Computed values

1. CaZnGa4 (P-6m2): DFT (PBE) formation energy from the elements -0.2 eV atom⁻¹
2. Lu$_4$Nb$_3$VO$_{16}$ (P1, no. 1): r²SCAN+rVV10 largest Brillouin scattering figure of merit n⁷p²/ρv 157.1 10⁻⁹ m² s/kg, pressure coefficient of the mean refractive index 3.75 10⁻³ per GPa, highest photoelastic stress coefficient 23.6 per TPa, maximum M$_2$ (longitudinal acoustic mode) 3.47 10⁻¹⁵ s³/kg
3. NaAl5Ge (I4/mmm): r²SCAN+rVV10 net magnetization 0.0 μB/atom
4. Zr3Te (I-4): DFT (PBEsol) crystallographic density D$_x$ 7.52 g/cm^3, density of states at the Fermi level 0.79 per eV per atom
5. RaOs$_2$B$_2$ (I4/mmm, no. 139): r²SCAN+rVV10 atomic volume 19 Å³/atom
6. cotunnite-type tin dichloride: the Wannier-Mott model (on r²SCAN's masses and permittivity) Wannier-Mott exciton binding energy 0.370 eV, effective Bohr radius of the Mott-Wannier exciton 4.2 Å
7. K$_2$SrP$_6$ (P6/mmm, no. 191): HSE06 hybrid DFT computed minimum direct band gap 1.64 eV
8. Tl$_2$CaSnTe$_4$ (I$\bar{4}$2m, no. 121): r²SCAN+rVV10 crystallographic density D$_x$ 6.66 g/cm^3, cohesive energy (E$_{coh}$) 3.22 eV atom⁻¹
9. Cs$_2$AgLaCl$_6$ (Fm$\bar{3}$m, no. 225): r²SCAN+rVV10 atomic volume 32 Å³/atom
10. Cu3Si5P8 (C2): PBEsol, at 300 K with vibrations atomic volume at 300 K with phonon contributions (PBEsol) 17.74 Å³/atom
11. Ta$_2$Au$_7$Cd$_6$ (I4/mmm, no. 139), treated as non-magnetic: r²SCAN+rVV10 atomic volume 18 Å³/atom
12. Te$_3$O$_5$F$_2$ (P2$_1$, no. 4): r²SCAN+rVV10 atomic volume 14 Å³/atom
13. InTeCl (C2/m): derived from perturbation theory for the dielectric response (r²SCAN) in-plane birefringence Δn 0.364
14. Mg$_3$In (Fm$\bar{3}$m, no. 225), compare: structure: DFT (PBE) DFT-PBE energy gap E$_g$ 0.00 eV [observed: Mg3In (AuCu3 type, Pm-3m): band gap 0 eV (a metal, no gap)]
15. Bi3TeI (R3m): r²SCAN+rVV10 formation energy from the elements -0.2 eV atom⁻¹
16. Ru2P (Pnma): r2SCAN meta-GGA crystallographic density D$_x$ 9.82 g/cm^3, energy above the convex hull of competing phases 21 meV atom⁻¹, cohesive energy (E$_{coh}$) 5.77 eV atom⁻¹, density of states at the Fermi level 0.67 per eV per atom [observed: density 9.855 g/cm³ (x-ray)]
17. CaPdP (P$\bar{6}$m2, no. 187): r2SCAN meta-GGA minimum plasma energy over polarizations 2.56 eV, flat-surface absorptance averaged over the solar spectrum 47 %, plasmonic quality factor −ε$_1$/ε$_2$ at 800 nm 1.41, 800 nm reflectivity 59 %, light transmittance τ$_v$ of a layer of thickness 10 nm under daylight illumination 54 %, reflectivity difference ΔR between polarisations at λ = 800 nm 60 points
18. Na2MgSnTe4 (I-42m): HSE06 hybrid DFT computed minimum direct band gap 1.34 eV
19. CNOF5 (Cm): BSE on r²SCAN X-ray linear dichroism (XLD) at the nitrogen K edge 24.223 Mb, BSE core-exciton binding energy of the first N K-edge peak 10 eV
20. AgYTe$_2$ (P$\bar{4}$2$_1$m, no. 113): r2SCAN meta-GGA ion-clamped dielectric constant 9.58, lowest optical phonon frequency at Γ 40 1/cm, maximum vibrational wavenumber 191 1/cm
21. ilmenite-type lithium metaarsenate: HSE06 hybrid DFT computed bandgap 6.0 eV
22. BaPbTi2O6 (P4mm), temperature: 300, bands: hse06, carriers: holes, doping: 19: AMSET (r²SCAN's bands fitted to HSE06's, with spin-orbit coupling) μ$_h$ (AMSET, 300 K) 54 cm²/(V s), AMSET hole mobility along the second-best axis at 300 K 65 cm²/(V s), Fröhlich scattering fraction for holes in the impurity-free crystal at 300 K 77 %, hole POP scattering rate at 300 K (undoped crystal) 42.0 per ps, AMSET carrier mobility at a p-type doping level of 10¹⁹ cm⁻³ and T = 300 K 82 cm²/(V s), electrical conductivity σ computed with AMSET for 10¹⁹ cm⁻³ hole doping at 300 K 131 S/cm
23. Ca$_2$Pt$_2$Ge (C2/c, no. 15): r2SCAN meta-GGA computed bandgap 0.0 eV
24. caesium pyrosulfate (Cs$_2$S$_2$O$_7$) (C2, no. 5): an independent-particle absorption spectrum (r²SCAN, shifted to HSE06's gap) photon energy at α = 1 × 10⁴ cm⁻¹ 7.99 eV, independent-particle electronic dielectric constant 2.37, Abbe value 75.1, variation of the optical absorption onset with polarisation 0.39 eV, computed blueshift of the optical absorption onset from the electronic band gap 1.19 eV
25. Li$_2$BaGe$_2$ (I4/mmm, no. 139): DFT (PBEsol) logarithmic average phonon frequency ω$_{log}$ 8.8 meV, London penetration depth λ$_L$ in the clean limit 60 nm, ξ$_0$ (clean limit) 313 nm, relative width of the superconducting gap distribution on the Fermi surface 59 %, λ⟨ω²⟩ 164 meV²
26. Pb$_2$(BO$_3$)F (Cm, no. 8): HSE06 hybrid DFT formation energy from the elements -1.9 eV atom⁻¹
27. ScRh6Ir (Fm-3m): r²SCAN, from the optical spectrum free-carrier plasma frequency ω$_p$ 7.14 eV
28. NaLiB$_2$C$_2$N$_2$H$_6$ (P$\bar{3}$m1, no. 164): r²SCAN, on the structure from HSE06 ion-clamped dielectric constant from the r2SCAN meta-GGA 2.42
29. K2MgF4 (I4/mmm): r2SCAN meta-GGA (remark: without LO-TO splitting) highest Γ-point phonon frequency 494 1/cm
30. Y$_2$GeN$_2$ (P4/nmm, no. 129): r²SCAN+rVV10 largest principal value of the plasma frequency tensor 6.85 eV
31. SrMg$_2$P$_2$ (P$\bar{3}$m1, no. 164): r²SCAN+rVV10 atomic volume 23 Å³/atom
32. sodium tetrachlorozincate (Na$_2$ZnCl$_4$) (I$\bar{4}$2m, no. 121): r²SCAN+rVV10 crystallographic density D$_x$ 2.11 g/cm^3, cohesive energy (E$_{coh}$) 3.08 eV atom⁻¹